Simulation summary

[r2SCAN+rVV10] orthorhombic V2MoO8 (space group Cmm2): theoretical density = 3.82 g cm⁻³, ΔE vs. competing phases = 48 meV atom⁻¹, energy of cohesion = 5.82 eV/atom
[DFT (r2SCAN)] monoclinic Nb3Mo2TcAl2 (space group C2): theoretical density = 8.08 g cm⁻³, ΔE vs. competing phases = 11 meV atom⁻¹, energy of cohesion = 5.84 eV/atom, total DOS at the Fermi energy = 0.73 per eV per atom